HSE06 predicts that monoclinic SbH in C2/m has a calculated band gap of 1.8 eV.